Computed values

We ran LDA against the same mixture relaxed again on Mg4Ni [I4/m] (compare: mixture) and found that its E(compound) − E(competing-phase mixture) in DFT-LDA is 33 meV/atom.
We ran r²SCAN with independent particles and HSE06's gap, at 589 nm on SrScSi4N7 [P6_3mc, no. 186] (gap: HSE06, wavelength: 589, thickness: 500) and found that its real part of the refractive index at 589 nm (provided the direct gap exceeds the photon energy) is 2.19 and its optical birefringence at λ = 589 nm (provided ħω is below the direct bandgap) is 0.010.
We ran Boltzmann equation in r²SCAN+U on MgNi4O8 [R-3m] (remark: without scattering by spins) and found that its lattice thermal conductivity anisotropy κ_max/κ_min at 300 K (r2SCAN+U, BTE) is 4.59, its lowest directional κL at 300 K (r2SCAN+U, phonon BTE) is 9.68 W m-1 K-1 and its average κ_lat (r2SCAN+U, 300 K) is 32.86 W m-1 K-1.
When Sr3Ir2Sn2 [Pbcm, no. 57] is calculated with r²SCAN+rVV10, the D_calc is 7.90 g cm⁻³, the decomposition energy (negative if stable) is 14 meV/atom, the crystal binding energy relative to isolated atoms is 4.60 eV per atom and the Fermi-level density of states is 0.37 per eV per atom.